Relaxed structures from a DFT study of the reaction O-H* + SiH2Cl2 → O-SiH2Cl* + HCl (first ligand exchange) on hydroxylated β-Ga2O3(010), with 5.8 terminal OH and 5.8 bridging OH per nm²

They can include metastable forms, forms that only their symmetry keeps from distorting, and reference structures, such as a clean host or a free molecule. Many lattices were held, and may come from another functional. Learned potentials proposed many of the starting structures, and made any amorphous part.

A slab (2 Cl, 48 Ga, 34 H, 88 O and 1 Si atoms), relaxed in r2SCAN+rVV10 with the first 64 atoms held:
173
Lattice="11.595 0 0 -2.9132 11.8541 0 0 0 27.5" pbc="T T F"
H 0.086 2.013 6
H 5.876 2.017 6.003
H 3.481 5.823 6.08
H 9.279 5.826 6.08
H 0.776 6.104 6.14
H 6.575 6.106 6.142
H 3.143 9.469 6.338
H 8.938 9.467 6.337
O 2.661 6.245 6.365
O 8.458 6.245 6.366
O -0.102 5.953 6.536
O 5.697 5.956 6.537
O 2.764 10.25 6.752
O 8.56 10.249 6.751
O -0.211 1.915 6.909
O 5.583 1.913 6.912
H -0.789 7.461 7.334
H 5.008 7.463 7.335
H 4.661 0.448 7.402
H 10.461 0.448 7.402
H -1.98 11.414 7.382
H 3.818 11.414 7.382
H 4.384 3.201 7.571
H 10.173 3.206 7.567
Ga 0.117 4.928 8.009
Ga 5.914 4.929 8.009
Ga 2.827 6.977 7.999
Ga 8.624 6.977 8
O 1.466 0.061 8.066
O 7.263 0.061 8.067
O -1.32 7.886 8.054
O 4.477 7.888 8.054
O 1.3 11.826 8.139
O 7.098 11.827 8.137
O 1.547 3.789 8.156
O 7.344 3.789 8.156
O 4.306 3.982 8.152
O 10.102 3.982 8.155
O 1.374 8.075 8.207
O 7.172 8.075 8.207
Ga 1.709 9.922 8.244
Ga 7.506 9.922 8.243
Ga 1.116 1.959 8.26
Ga 6.912 1.959 8.261
Ga 2.921 4.041 9.534
Ga 8.717 4.042 9.535
Ga 4.236 1.048 9.645
Ga 10.034 1.049 9.644
O 2.686 2.036 9.598
O 8.483 2.036 9.598
O 0.06 5.902 9.586
O 5.857 5.903 9.587
O 2.857 5.961 9.554
O 8.654 5.961 9.555
Ga -0.029 7.827 9.558
Ga 5.768 7.827 9.558
O 0.17 9.835 9.603
O 5.967 9.835 9.604
Ga -1.381 10.825 9.586
Ga 4.416 10.825 9.586
O 2.834 9.941 9.747
O 8.632 9.941 9.747
O 0.026 1.931 9.768
O 5.823 1.93 9.769
O -1.294 7.89 11.048
O 4.504 7.888 11.048
O 1.545 3.847 11.139
O 7.342 3.848 11.14
O 4.149 3.969 11.056
O 9.947 3.969 11.054
Ga -0.037 4.835 11.07
Ga 5.759 4.837 11.075
Ga 2.897 7.002 11.08
Ga 8.696 7.002 11.082
O 1.327 8.015 11.146
O 7.125 8.014 11.146
O 4.277 0.05 11.198
O 10.074 0.048 11.196
Ga 1.326 1.869 11.229
Ga 7.123 1.869 11.229
Ga 1.554 9.992 11.222
Ga 7.352 9.991 11.223
O -1.402 11.813 11.165
O 4.396 11.813 11.166
Ga 2.985 4.04 12.58
Ga 8.78 4.04 12.575
O 0.046 5.905 12.572
O 5.848 5.901 12.581
O 2.815 5.959 12.604
O 8.618 5.961 12.609
Ga -0.128 7.823 12.582
Ga 5.672 7.82 12.58
Ga 4.353 1.064 12.75
Ga 10.15 1.061 12.749
O 2.772 2.057 12.675
O 8.568 2.055 12.676
O 0.098 9.804 12.664
O 5.895 9.801 12.666
Ga -1.476 10.815 12.73
Ga 4.323 10.814 12.73
O 0.17 1.93 12.758
O 5.969 1.933 12.76
O 2.711 9.935 12.761
O 8.509 9.931 12.763
O 4.293 4.003 14.025
O 10.091 3.993 14.015
O 4.385 7.849 14.04
Ga 0.085 4.883 14.086
Ga 5.882 4.893 14.106
O -1.412 7.858 14.051
O 1.646 3.909 14.185
O 7.446 3.914 14.19
Ga 2.8 6.957 14.155
Ga 8.601 6.96 14.159
O 1.241 7.943 14.181
O 7.039 7.939 14.182
O 4.269 0.039 14.281
O 10.065 0.029 14.277
Ga 1.413 1.897 14.278
Ga 7.209 1.895 14.279
Ga 1.448 9.965 14.252
Ga 7.247 9.953 14.256
O -1.438 11.827 14.288
O 4.364 11.826 14.289
Ga 9.014 3.994 15.538
Ga 3.219 4 15.554
O 0.092 5.937 15.612
O 5.915 5.944 15.641
Ga -0.279 7.848 15.558
Ga 5.497 7.843 15.561
O 0.049 9.7 15.611
O 5.847 9.69 15.621
O 0.021 1.971 15.668
O 5.817 1.983 15.668
O 2.778 2.169 15.671
O 8.576 2.164 15.672
O 2.851 5.896 15.706
O 8.667 5.896 15.712
O 2.747 9.876 15.754
O 8.542 9.873 15.771
Ga -1.406 10.801 15.841
Ga 4.393 10.798 15.843
Ga 4.211 1.027 15.86
Ga 10.008 1.017 15.851
H 5.792 2.737 16.286
H -0.036 2.75 16.253
H -0.369 5.444 16.336
H 5.444 5.445 16.358
H 3.406 6.413 16.377
H 9.207 6.386 16.396
H 2.208 10.271 16.482
H 8.004 10.288 16.491
O 4.531 4.063 16.922
O 10.34 4.055 16.902
O 4.423 7.491 17.044
O -1.273 7.5 17.104
O 1.534 11.833 17.319
O 7.324 11.833 17.317
H 3.993 8.253 17.449
H -1.643 8.288 17.517
O -1.237 11.531 17.481
O 4.553 11.542 17.477
H 0.659 11.681 17.723
H 6.448 11.68 17.719
H 0.848 0.084 17.771
H 6.626 0.065 17.772
H 10.027 3.996 17.81
H 4.213 4.197 17.821
H 1.131 5.91 17.844
Cl 1.617 8.617 18.723
Si 1.242 6.643 19.108
H 0.059 6.549 19.976
Cl 2.841 5.832 20.104

A slab (2 Cl, 48 Ga, 34 H, 88 O and 1 Si atoms), relaxed in r2SCAN+rVV10 with the first 64 atoms held:
173
Lattice="11.595 0 0 -2.9132 11.8541 0 0 0 27.5" pbc="T T F"
H 0.086 2.013 6
H 5.876 2.017 6.003
H 3.481 5.823 6.08
H 9.279 5.826 6.08
H 0.776 6.104 6.14
H 6.575 6.106 6.142
H 3.143 9.469 6.338
H 8.938 9.467 6.337
O 2.661 6.245 6.365
O 8.458 6.245 6.366
O -0.102 5.953 6.536
O 5.697 5.956 6.537
O 2.764 10.25 6.752
O 8.56 10.249 6.751
O -0.211 1.915 6.909
O 5.583 1.913 6.912
H -0.789 7.461 7.334
H 5.008 7.463 7.335
H 4.661 0.448 7.402
H 10.461 0.448 7.402
H -1.98 11.414 7.382
H 3.818 11.414 7.382
H 4.384 3.201 7.571
H 10.173 3.206 7.567
Ga 0.117 4.928 8.009
Ga 5.914 4.929 8.009
Ga 2.827 6.977 7.999
Ga 8.624 6.977 8
O 1.466 0.061 8.066
O 7.263 0.061 8.067
O -1.32 7.886 8.054
O 4.477 7.888 8.054
O 1.3 11.826 8.139
O 7.098 11.827 8.137
O 1.547 3.789 8.156
O 7.344 3.789 8.156
O 4.306 3.982 8.152
O 10.102 3.982 8.155
O 1.374 8.075 8.207
O 7.172 8.075 8.207
Ga 1.709 9.922 8.244
Ga 7.506 9.922 8.243
Ga 1.116 1.959 8.26
Ga 6.912 1.959 8.261
Ga 2.921 4.041 9.534
Ga 8.717 4.042 9.535
Ga 4.236 1.048 9.645
Ga 10.034 1.049 9.644
O 2.686 2.036 9.598
O 8.483 2.036 9.598
O 0.06 5.902 9.586
O 5.857 5.903 9.587
O 2.857 5.961 9.554
O 8.654 5.961 9.555
Ga -0.029 7.827 9.558
Ga 5.768 7.827 9.558
O 0.17 9.835 9.603
O 5.967 9.835 9.604
Ga -1.381 10.825 9.586
Ga 4.416 10.825 9.586
O 2.834 9.941 9.747
O 8.632 9.941 9.747
O 0.026 1.931 9.768
O 5.823 1.93 9.769
O -1.293 7.888 11.047
O 4.504 7.89 11.046
O 1.547 3.847 11.14
O 7.344 3.848 11.139
O 4.151 3.968 11.054
O 9.95 3.97 11.054
Ga -0.034 4.837 11.075
Ga 5.762 4.836 11.074
Ga 2.899 7.003 11.079
Ga 8.696 7.003 11.081
O 1.328 8.014 11.147
O 7.126 8.015 11.145
O 4.276 0.047 11.196
O 10.075 0.05 11.197
Ga 1.328 1.87 11.227
Ga 7.126 1.87 11.228
Ga 1.553 9.991 11.224
Ga 7.352 9.993 11.222
O -1.4 11.814 11.165
O 4.396 11.814 11.165
Ga 2.989 4.039 12.581
Ga 8.785 4.041 12.577
O 0.051 5.902 12.581
O 5.844 5.904 12.578
O 2.821 5.958 12.602
O 8.615 5.96 12.606
Ga -0.126 7.821 12.579
Ga 5.673 7.823 12.576
Ga 4.357 1.061 12.747
Ga 10.154 1.063 12.75
O 2.775 2.055 12.677
O 8.571 2.058 12.675
O 0.1 9.801 12.666
O 5.897 9.805 12.662
Ga -1.472 10.815 12.729
Ga 4.323 10.814 12.726
O 0.175 1.929 12.758
O 5.97 1.932 12.757
O 2.712 9.932 12.763
O 8.511 9.937 12.761
O 4.296 3.998 14.024
O 10.091 4.002 14.021
O -1.41 7.854 14.04
O 4.383 7.861 14.033
Ga 0.087 4.889 14.104
Ga 5.88 4.896 14.103
O 1.65 3.912 14.188
O 7.44 3.913 14.188
Ga 2.806 6.953 14.153
Ga 8.599 6.96 14.156
O 1.247 7.942 14.185
O 7.04 7.947 14.174
O 4.268 0.029 14.275
O 10.071 0.034 14.281
Ga 1.42 1.9 14.275
Ga 7.209 1.897 14.278
Ga 1.454 9.955 14.259
Ga 7.245 9.958 14.252
O -1.431 11.827 14.29
O 4.365 11.826 14.284
Ga 9.004 4.002 15.541
Ga 3.219 4 15.557
O 0.115 5.942 15.637
O 5.917 5.959 15.631
Ga -0.29 7.84 15.556
Ga 5.497 7.849 15.551
O 0.056 9.691 15.621
O 5.852 9.696 15.623
O 0.021 1.993 15.654
O 5.83 1.959 15.678
O 2.78 2.167 15.679
O 8.577 2.166 15.663
O 2.875 5.894 15.701
O 8.656 5.899 15.704
Ga 4.214 1.023 15.845
Ga 10.013 1.033 15.85
O 2.748 9.895 15.783
O 8.544 9.872 15.764
Ga -1.399 10.793 15.836
Ga 4.402 10.809 15.84
H -0.026 2.77 16.241
H 5.743 2.759 16.237
H -0.344 5.449 16.362
H 5.464 5.449 16.351
H 3.413 6.42 16.379
H 9.199 6.413 16.382
H 2.209 10.325 16.494
H 8.007 10.29 16.48
O 4.61 4.044 16.863
O 10.312 4.05 16.914
O -1.363 7.508 17.047
O 4.413 7.515 17.037
O 1.511 11.835 17.314
O 7.349 11.853 17.321
H -1.77 8.291 17.433
H 3.97 8.295 17.388
O -1.281 11.522 17.485
O 4.592 11.553 17.473
H 0.636 11.672 17.712
H 6.47 11.692 17.716
H 6.699 0.15 17.753
H 4.31 4.048 17.777
H 9.985 4.152 17.815
H -2.158 11.823 17.765
H 0.363 1.967 18.37
Cl 1.739 4.501 18.422
Si 0.767 2.957 19.372
Cl -0.909 3.714 20.27
H 1.66 2.438 20.419

A slab (2 Cl, 48 Ga, 34 H, 88 O and 1 Si atoms), relaxed in r2SCAN+rVV10 with the first 64 atoms held:
173
Lattice="11.595 0 0 -2.9132 11.8541 0 0 0 27.5" pbc="T T F"
H 0.086 2.013 6
H 5.876 2.017 6.003
H 3.481 5.823 6.08
H 9.279 5.826 6.08
H 0.776 6.104 6.14
H 6.575 6.106 6.142
H 3.143 9.469 6.338
H 8.938 9.467 6.337
O 2.661 6.245 6.366
O 8.458 6.245 6.366
O -0.102 5.953 6.536
O 5.697 5.956 6.538
O 2.764 10.25 6.752
O 8.56 10.249 6.75
O -0.211 1.915 6.909
O 5.583 1.913 6.912
H -0.789 7.461 7.334
H 5.008 7.463 7.335
H 4.661 0.448 7.402
H 10.461 0.448 7.402
H -1.98 11.414 7.382
H 3.818 11.414 7.382
H 4.384 3.201 7.571
H 10.173 3.206 7.567
Ga 0.117 4.928 8.009
Ga 5.914 4.929 8.009
Ga 2.827 6.977 7.999
Ga 8.624 6.977 8
O 1.466 0.061 8.066
O 7.262 0.062 8.067
O -1.32 7.886 8.054
O 4.476 7.888 8.054
O 1.3 11.826 8.138
O 7.098 11.827 8.137
O 1.547 3.789 8.156
O 7.344 3.789 8.156
O 4.306 3.982 8.152
O 10.102 3.982 8.155
O 1.374 8.075 8.206
O 7.172 8.075 8.206
Ga 1.709 9.922 8.244
Ga 7.506 9.922 8.244
Ga 1.116 1.959 8.26
Ga 6.912 1.959 8.261
Ga 2.921 4.041 9.534
Ga 8.717 4.042 9.535
Ga 4.236 1.048 9.644
Ga 10.034 1.049 9.644
O 2.686 2.036 9.598
O 8.483 2.036 9.598
O 0.06 5.902 9.586
O 5.857 5.903 9.587
O 2.857 5.961 9.554
O 8.654 5.961 9.554
Ga -0.03 7.827 9.558
Ga 5.768 7.827 9.558
O 0.17 9.834 9.603
O 5.967 9.835 9.604
Ga -1.381 10.825 9.586
Ga 4.416 10.825 9.586
O 2.834 9.941 9.747
O 8.632 9.941 9.747
O 0.026 1.931 9.768
O 5.823 1.93 9.769
O -1.294 7.888 11.048
O 4.504 7.891 11.046
O 1.545 3.847 11.142
O 7.342 3.848 11.138
O 4.148 3.966 11.057
O 9.948 3.97 11.054
Ga -0.036 4.837 11.074
Ga 5.758 4.835 11.073
Ga 2.899 7.003 11.08
Ga 8.695 7.002 11.081
O 1.327 8.013 11.146
O 7.126 8.015 11.143
O 4.276 0.048 11.195
O 10.075 0.051 11.197
Ga 1.325 1.872 11.23
Ga 7.125 1.869 11.229
Ga 1.552 9.99 11.221
Ga 7.353 9.994 11.22
O -1.4 11.815 11.165
O 4.395 11.814 11.164
Ga 2.985 4.039 12.585
Ga 8.781 4.04 12.575
O 0.049 5.902 12.581
O 5.841 5.901 12.576
O 2.819 5.959 12.605
O 8.613 5.96 12.606
Ga -0.127 7.821 12.58
Ga 5.675 7.822 12.576
Ga 4.352 1.063 12.745
O 2.77 2.055 12.681
O 8.568 2.057 12.674
O 0.097 9.803 12.666
O 5.897 9.806 12.66
Ga -1.473 10.82 12.73
Ga 4.321 10.812 12.725
Ga 10.15 1.064 12.75
O 0.172 1.93 12.762
O 5.968 1.93 12.758
O 2.71 9.932 12.76
O 8.511 9.938 12.758
O 4.287 3.995 14.031
O 10.087 4 14.02
O -1.409 7.853 14.042
O 4.386 7.866 14.034
Ga 0.083 4.889 14.103
Ga 5.873 4.891 14.1
O 1.646 3.912 14.196
O 7.435 3.908 14.189
Ga 2.808 6.96 14.152
Ga 8.599 6.962 14.155
O 1.245 7.942 14.181
O 7.04 7.947 14.167
Ga 7.243 9.96 14.245
O 4.265 0.03 14.272
O 10.071 0.035 14.281
Ga 1.413 1.904 14.286
Ga 7.205 1.892 14.279
Ga 1.452 9.956 14.254
O -1.436 11.829 14.296
O 4.362 11.822 14.284
Ga 8.993 3.999 15.535
Ga 5.506 7.849 15.549
Ga 3.212 4.007 15.572
O 0.116 5.941 15.636
O 5.922 5.96 15.62
Ga -0.286 7.839 15.557
O 0.055 9.692 15.621
O 5.853 9.697 15.619
O 0.022 1.994 15.674
O 5.827 1.952 15.684
O 2.777 2.167 15.691
O 8.574 2.161 15.663
O 2.88 5.906 15.701
O 8.656 5.9 15.703
Ga 4.211 1.02 15.843
O 2.745 9.885 15.772
O 8.54 9.855 15.753
Ga -1.408 10.781 15.833
Ga 4.397 10.8 15.838
Ga 10.015 1.031 15.852
H -0.057 2.787 16.241
H 5.739 2.753 16.244
H 5.471 5.445 16.34
H -0.346 5.448 16.359
H 3.413 6.426 16.383
H 9.198 6.407 16.384
H 2.205 10.305 16.488
H 8 10.259 16.473
O 4.624 4.044 16.858
O 10.314 4.046 16.894
O 4.443 7.511 17.047
O -1.345 7.504 17.055
O 1.498 11.816 17.305
O 7.342 11.844 17.32
H 4.043 8.289 17.449
H -1.727 8.285 17.469
O -1.325 11.503 17.489
O 4.583 11.536 17.475
H 0.628 11.637 17.7
H 6.464 11.682 17.716
H 6.689 0.131 17.758
H 4.328 4.134 17.769
H 10.02 4.092 17.808
H -2.221 11.763 17.755
Cl 1.686 4.399 18.268
H 0.42 1.856 18.618
H 2.926 1.852 18.73
Si 1.656 2.495 19.086
Cl 1.557 2.684 21.114

A slab (2 Cl, 48 Ga, 34 H, 88 O and 1 Si atoms), relaxed in r2SCAN+rVV10 with the first 64 atoms held:
173
Lattice="11.595 0 0 -2.9132 11.8541 0 0 0 27.5" pbc="T T F"
H 0.086 2.013 6
H 5.876 2.017 6.003
H 3.481 5.823 6.08
H 9.279 5.826 6.08
H 0.776 6.104 6.14
H 6.575 6.106 6.142
H 3.143 9.469 6.338
H 8.938 9.467 6.337
O 2.661 6.245 6.365
O 8.458 6.245 6.366
O -0.102 5.953 6.536
O 5.697 5.956 6.537
O 2.764 10.25 6.752
O 8.56 10.249 6.751
O -0.211 1.915 6.909
O 5.583 1.913 6.912
H -0.789 7.461 7.334
H 5.008 7.463 7.335
H 4.661 0.448 7.402
H 10.461 0.448 7.402
H -1.98 11.414 7.382
H 3.818 11.414 7.382
H 4.384 3.201 7.571
H 10.173 3.206 7.567
Ga 0.117 4.928 8.009
Ga 5.914 4.929 8.009
Ga 2.827 6.977 7.999
Ga 8.624 6.977 8
O 1.466 0.061 8.066
O 7.263 0.061 8.067
O -1.32 7.886 8.054
O 4.477 7.888 8.054
O 1.3 11.826 8.139
O 7.098 11.827 8.137
O 1.547 3.789 8.156
O 7.344 3.789 8.156
O 4.306 3.982 8.152
O 10.102 3.982 8.155
O 1.374 8.075 8.207
O 7.172 8.075 8.207
Ga 1.709 9.922 8.244
Ga 7.506 9.922 8.243
Ga 1.116 1.959 8.26
Ga 6.912 1.959 8.261
Ga 2.921 4.041 9.534
Ga 8.717 4.042 9.535
Ga 4.236 1.048 9.645
Ga 10.034 1.049 9.644
O 2.686 2.036 9.598
O 8.483 2.036 9.598
O 0.06 5.902 9.586
O 5.857 5.903 9.587
O 2.857 5.961 9.554
O 8.654 5.961 9.555
Ga -0.029 7.827 9.558
Ga 5.768 7.827 9.558
O 0.17 9.835 9.603
O 5.967 9.835 9.604
Ga -1.381 10.825 9.586
Ga 4.416 10.825 9.586
O 2.834 9.941 9.747
O 8.632 9.941 9.747
O 0.026 1.931 9.768
O 5.823 1.93 9.769
O -1.297 7.901 11.038
O 1.547 3.861 11.139
O 7.348 3.852 11.128
O 4.159 3.986 11.06
O 9.949 3.97 11.064
Ga -0.041 4.843 11.085
Ga 5.777 4.856 11.105
Ga 2.896 7.008 11.075
Ga 8.695 7.008 11.071
O 4.512 7.871 11.065
O 1.323 8.019 11.14
O 7.12 8.002 11.138
O 10.082 0.036 11.186
O 4.261 0.053 11.199
Ga 1.32 1.885 11.229
Ga 7.127 1.876 11.216
Ga 1.55 9.997 11.214
Ga 7.344 9.977 11.219
O -1.403 11.826 11.164
O 4.393 11.815 11.157
O 8.579 2.047 12.64
Ga 8.775 4.04 12.592
Ga 2.996 4.07 12.567
O 0.04 5.92 12.59
O 5.856 5.873 12.649
O 2.801 5.977 12.605
O 8.621 5.959 12.582
Ga -0.136 7.832 12.559
Ga 5.681 7.794 12.605
O 5.894 9.782 12.644
Ga 4.339 1.087 12.737
Ga 10.153 1.051 12.733
O 5.956 1.942 12.736
O 2.763 2.1 12.689
O 0.089 9.812 12.668
O 2.708 9.927 12.75
Ga -1.488 10.823 12.722
Ga 4.329 10.799 12.707
O 0.158 1.952 12.754
O 8.52 9.905 12.751
O -1.441 7.837 14.037
O 7.431 3.869 14.145
O 4.259 4.071 14.076
O 10.034 4.082 14.077
Ga 0.022 4.962 14.149
O 4.438 7.785 14.095
Ga 7.228 1.871 14.221
O 1.57 3.951 14.209
Ga 5.897 4.882 14.217
Ga 8.578 6.911 14.15
Ga 2.811 6.976 14.157
O 7.046 7.939 14.157
O 1.237 7.958 14.164
Ga 7.245 9.924 14.235
Ga 1.444 10.007 14.23
O 4.368 11.81 14.248
O 7.21 11.839 14.236
O 4.246 0.083 14.279
Ga 1.387 1.924 14.278
O -1.437 11.852 14.272
O 8.639 2.079 15.543
Ga 3.071 4.064 15.504
Ga -0.273 7.887 15.483
O 5.84 2.06 15.62
Ga 8.929 3.951 15.62
O 0.043 9.717 15.607
O 5.851 9.732 15.579
O 0.037 1.95 15.688
O 2.784 2.22 15.662
O 2.799 5.934 15.718
O 8.459 5.884 15.704
O 0.018 6.034 15.713
Ga 5.537 7.87 15.651
O 2.72 9.932 15.705
Ga 10.042 0.96 15.81
Ga 4.242 1.099 15.849
O 8.583 9.891 15.832
Ga 4.381 10.801 15.826
Ga -1.371 10.879 15.845
O 5.928 5.786 15.881
H -0.121 2.783 16.192
H -0.468 5.445 16.378
H 3.357 6.558 16.361
H 6.287 2.274 16.456
H 2.2 10.248 16.475
H 8.019 10.377 16.506
H 7.025 7.675 16.749
H 9.346 8.65 16.737
O 10.46 4.075 16.808
H 4.969 4.79 16.844
O 4.12 7.709 16.871
Si 7.274 6.141 16.988
O -1.545 8.005 17.032
O 4.282 4.107 17.113
O 4.484 0.088 17.329
O 7.348 11.768 17.278
H 9.548 7.217 17.353
O 4.541 11.683 17.391
O -1.179 11.655 17.455
Cl 7.489 3.899 17.583
H 0.91 0.213 17.745
H 10.186 3.996 17.728
H 4.481 7.457 17.738
H 6.474 11.624 17.686
H 0.7 11.811 17.747
H 3.672 11.852 17.783
H 3.992 4.386 17.994
H 8.376 6.413 17.99
Cl 5.881 6.26 18.799

A slab (1 Cl, 48 Ga, 33 H, 88 O and 1 Si atoms), relaxed in r2SCAN+rVV10 with the first 64 atoms held:
171
Lattice="11.595 0 0 -2.9132 11.8541 0 0 0 27.5" pbc="T T F"
H 0.086 2.013 6
H 5.876 2.017 6.003
H 3.481 5.823 6.08
H 9.279 5.826 6.08
H 0.776 6.104 6.14
H 6.575 6.106 6.142
H 3.143 9.469 6.338
H 8.938 9.467 6.337
O 2.661 6.245 6.365
O 8.458 6.245 6.366
O -0.102 5.953 6.536
O 5.697 5.956 6.537
O 2.764 10.25 6.752
O 8.56 10.249 6.751
O -0.211 1.915 6.909
O 5.583 1.913 6.912
H -0.789 7.461 7.334
H 5.008 7.463 7.335
H 4.661 0.448 7.402
H 10.461 0.448 7.402
H -1.98 11.414 7.382
H 3.818 11.414 7.382
H 4.384 3.201 7.571
H 10.173 3.206 7.567
Ga 0.117 4.928 8.009
Ga 5.914 4.929 8.009
Ga 2.827 6.977 7.999
Ga 8.624 6.977 8
O 1.466 0.061 8.066
O 7.263 0.061 8.067
O -1.32 7.886 8.054
O 4.477 7.888 8.054
O 1.3 11.826 8.139
O 7.098 11.827 8.137
O 1.547 3.789 8.156
O 7.344 3.789 8.156
O 4.306 3.982 8.152
O 10.102 3.982 8.155
O 1.374 8.075 8.207
O 7.172 8.075 8.207
Ga 1.709 9.922 8.244
Ga 7.506 9.922 8.243
Ga 1.116 1.959 8.26
Ga 6.912 1.959 8.261
Ga 2.921 4.041 9.534
Ga 8.717 4.042 9.535
Ga 4.236 1.048 9.645
Ga 10.034 1.049 9.644
O 2.686 2.036 9.598
O 8.483 2.036 9.598
O 0.06 5.902 9.586
O 5.857 5.903 9.587
O 2.857 5.961 9.554
O 8.654 5.961 9.555
Ga -0.029 7.827 9.558
Ga 5.768 7.827 9.558
O 0.17 9.835 9.603
O 5.967 9.835 9.604
Ga -1.381 10.825 9.586
Ga 4.416 10.825 9.586
O 2.834 9.941 9.747
O 8.632 9.941 9.747
O 0.026 1.931 9.768
O 5.823 1.93 9.769
O -1.294 7.888 11.046
O 4.504 7.888 11.046
O 7.344 3.848 11.143
O 1.545 3.852 11.138
O 4.15 3.973 11.058
O 9.948 3.971 11.061
Ga -0.037 4.843 11.083
Ga 5.762 4.839 11.079
Ga 2.899 7.001 11.079
Ga 8.695 7.001 11.079
O 1.328 8.012 11.145
O 7.123 8.01 11.145
O 4.277 0.049 11.196
O 10.073 0.047 11.193
Ga 1.326 1.876 11.222
Ga 7.122 1.874 11.232
Ga 1.556 9.991 11.224
Ga 7.345 9.988 11.218
O -1.405 11.819 11.157
O 4.395 11.817 11.165
Ga 2.985 4.047 12.584
Ga 8.786 4.038 12.589
O 0.04 5.9 12.598
O 5.844 5.898 12.589
O 2.81 5.965 12.605
O 8.617 5.956 12.603
Ga -0.125 7.82 12.577
Ga 5.667 7.818 12.581
Ga 4.356 1.067 12.744
Ga 10.148 1.059 12.742
O 2.771 2.059 12.663
O 8.569 2.058 12.68
O 0.103 9.801 12.657
O 5.892 9.806 12.66
Ga -1.475 10.801 12.704
Ga 4.322 10.819 12.729
O 0.161 1.944 12.755
O 5.971 1.936 12.765
O 2.713 9.935 12.764
O 8.504 9.931 12.754
O 4.275 4.001 14.041
O 10.09 3.983 14.048
O -1.425 7.881 14.023
O 4.375 7.86 14.034
Ga 0.076 4.885 14.128
Ga 5.866 4.886 14.117
Ga 8.594 6.969 14.141
Ga 1.421 1.898 14.24
O 1.639 3.912 14.18
O 7.435 3.905 14.204
Ga 2.792 6.961 14.157
O 7.03 7.947 14.171
O 1.235 7.959 14.189
Ga 7.239 9.954 14.246
O -1.419 11.823 14.244
O 4.282 0.035 14.271
O 10.073 0.035 14.274
Ga 7.222 1.902 14.288
Ga 1.45 9.964 14.257
O 4.369 11.834 14.289
Ga -0.321 7.87 15.547
O 2.782 2.149 15.637
Ga 3.168 4.001 15.57
Ga 9.002 4.015 15.571
O 0.085 5.974 15.636
O 5.896 5.951 15.644
Ga 5.485 7.845 15.555
O 0.039 9.718 15.632
O 5.842 9.692 15.612
O 0.103 1.958 15.739
O 5.848 1.969 15.696
O 8.626 2.172 15.678
O 2.844 5.901 15.7
O 8.638 5.906 15.675
Ga 4.228 1.035 15.836
Ga 10.056 1.03 15.849
O 2.736 9.902 15.782
O 8.539 9.876 15.77
Ga -1.42 10.819 15.803
Ga 4.396 10.805 15.84
H 5.743 2.773 16.247
H -0.396 5.526 16.367
H 5.429 5.457 16.364
H 3.37 6.418 16.389
H 9.162 6.409 16.373
H 0.681 1.664 16.475
H 2.197 10.327 16.496
H 7.983 10.322 16.463
O 4.542 4.036 16.885
O -1.41 7.541 17.025
O 4.402 7.524 17.039
O 10.113 4.255 17.067
H -1.888 8.314 17.341
O -1.394 11.82 17.325
O 1.496 11.842 17.307
O 7.326 11.767 17.277
H 3.981 8.306 17.41
O 4.588 11.541 17.476
H 6.442 11.645 17.676
H 0.627 11.726 17.724
H 6.705 0.151 17.762
H 4.247 4.017 17.801
H -2.25 11.749 17.777
Cl 1.311 4.005 18.185
Si -0.752 3.669 18.363
H 10.701 2.206 18.518
H 10.465 4.389 19.595
